Computed values

Within DFT-r2SCAN, monoclinic La4RuSn2 (space group C2/m) is found to have a nearest neighbours (La–Ru) of 2.72 Å and a nearest neighbours (Sn–Sn) of 3.09 Å.
Within DFT-r2SCAN, rhombohedral CuNi3S8 (space group R-3) is found to have a states at the Fermi level of 0.18 per eV per atom.
monoclinic Pd3Cu5Au3 (space group Cm) was studied in DFT-r2SCAN, where its formation energy equals -0.10 eV/atom.
orthorhombic Sc4Bi3Te (space group Cmmm) was studied in r2SCAN+rVV10, where its states at the Fermi level per eV per atom of its element (Sc 3d) equals 0.53, its states at the Fermi level per eV per atom of its element (Bi 6s) equals 0.002, its states at the Fermi level per eV per atom of its element (Bi 6p) equals 0.064, its states at the Fermi level per eV per atom of its element (Te 5s) equals 0.003 and its states at the Fermi level per eV per atom of its element (Te 5p) equals 0.048.
Fr6I2Cl3 (space group C2/m) was studied in DFT-HSE06, where its theoretical band gap equals 0.00 eV.
orthorhombic Cu6AgGa6 (space group Immm) was studied in DFT-r2SCAN, where its resistivity times mean free path along worst axis equals 16.0 ×10⁻¹⁶ Ω m².
trigonal KAsTeO6 (space group P312) was studied in DFT-r2SCAN, where its electrons per atom (filled shells, K 3p) equals 6.0, its band centre from the valence band top (filled shells, K 3p) equals -9.91 eV, its electrons per atom (filled shells, As 4s) equals 0.7, its band centre from the valence band top (filled shells, As 4s) equals -8.98 eV, its electrons per atom (filled shells, As 4p) equals 1.2 and its band centre from the valence band top (filled shells, As 4p) equals -4.73 eV.
Experiment gives Sb (amorphous, IV, explosive) a formation enthalpy of 2.54 kcal/mol, or 0.11 eV/atom (298 K, relative to crystalline Sb III). Within r2SCAN+rVV10, tetragonal antimony (space group I4_1/amd) is found to have a formation energy of 0.16 eV/atom.
Within DFT-r2SCAN, NaInP2S7 (space group C2) is found to have a distance to the next valence band of 0.33 eV.
Within DFT-r2SCAN, tetragonal Sr2Ni4GeP3 (space group P-4m2) is found to have a permittivity at 633 nm (ε1) of -4.4 and a permittivity at 633 nm (ε2) of 11.
Within r2SCAN + spin-orbit coupling, monoclinic NaGeO(PO4) (space group C2/c) is found to have a valence spin splitting of 0.00 meV, a valence spin splitting coefficient α of 0.00 eV Å, a conduction spin splitting of 0.00 meV and a conduction spin splitting coefficient α of 0.00 eV Å.
CaIrGa3Al (space group Pmma) was studied in DFT-r2SCAN, where its states at the Fermi level equals 0.21 per eV per atom.
tetragonal ScMgPdPt (space group P4mm) was studied in DFT-r2SCAN, where its quadrupole coupling size (Mg) equals 1.01 MHz, its highest NQR line (Mg) equals 0.303 MHz, its field gradient Vzz (Pd) equals -3.22 ×10²¹ V/m², its field gradient's asymmetry (Pd) equals 0.00, its quadrupole coupling size (Pd) equals 51.4 MHz and its highest NQR line (Pd) equals 15.4 MHz.
hexagonal AuTi4N2S (space group P-6m2) was studied in DFT-r2SCAN, where its reflectance (450 nm) equals 50 %, its reflectance (550 nm) equals 53 %, its reflectance (633 nm) equals 57 % and its reflectance (650 nm) equals 56 %.
rhombohedral LaHfAs2 (space group R-3m) was studied in DFT-r2SCAN, where its unscreened plasma energy of free electrons equals 4.46 eV, its least unscreened plasma energy over polarisations equals 4.35 eV, its lowest plasmon equals 11.84 eV, its sunlight absorbed by an opaque piece equals 57 %, its daylight through a 10 nm film equals 38 % and its width of hyperbolic range equals 0.00 eV.
triclinic manganese(III) carbonate (space group P1) was studied in r2SCAN+U, where its bulk modulus equals 33 GPa.
orthorhombic LuNiGa2 (space group Cmcm) was studied in DFT-r2SCAN, where its interband ε2 (3 eV) equals 13 and its interband ε2 (5 eV) equals 9.6.
trigonal LuGaTeO6 (space group P312) was studied in DFT-r2SCAN, where its electrons per atom (filled shells, Ga 4p) equals 0.7, its band centre from the valence band top (filled shells, Ga 4p) equals -3.45 eV, its electrons per atom (filled shells, Te 5s) equals 0.7, its band centre from the valence band top (filled shells, Te 5s) equals -8.95 eV, its electrons per atom (filled shells, Te 5p) equals 1.2 and its band centre from the valence band top (filled shells, Te 5p) equals -5.00 eV.
Within DFT-r2SCAN, Ti2CrIr2AgAl2 (space group P-4m2) is found to have an electrons per atom (filled shells, Ag 4d) of 9.7, a band centre from the Fermi level (filled shells, Ag 4d) of -6.14 eV, an electrons per atom (filled shells, Al 3p) of 2.5 and a band centre from the Fermi level (filled shells, Al 3p) of -3.92 eV.
Ca6Si2Sb (space group Immm) was studied in DFT-r2SCAN, where its interband ε2 (3 eV) equals 12 and its interband ε2 (5 eV) equals 5.2.
cubic Na6HgF8 (space group Fm-3m) was studied in r2SCAN shifted to the HSE06 gap, where its onset of direct absorption at 10 per μm equals 6.87 eV, its direct absorption at 589 nm equals 0.00 per μm and its efficiency of an ideal solar cell 0.5 μm thick by direct absorption equals 0.0 %.
tetragonal Cs2OsOCl5 (space group I4mm) was studied in r2SCAN+rVV10 shifted to the HSE06 gap, where its refractive index at 589 nm (across c) equals 1.92 and its refractive index at 589 nm (along c) equals 1.90.
BaRuSb2 (space group Cmcm) was studied in r2SCAN+rVV10, where its unscreened plasma energy of free electrons equals 3.66 eV, its least unscreened plasma energy over polarisations equals 2.92 eV, its lowest plasmon equals 12.57 eV, its sunlight absorbed by an opaque piece equals 49 %, its daylight through a 10 nm film equals 36 % and its width of hyperbolic range equals 0.00 eV.
monoclinic ZrAuZn11 (space group C2/m) was studied in DFT-r2SCAN, where its colour CIELAB (L*) equals 79, its colour CIELAB (a*) equals 4, its colour CIELAB (b*) equals -2 and its colour CIELAB (C*) equals 4.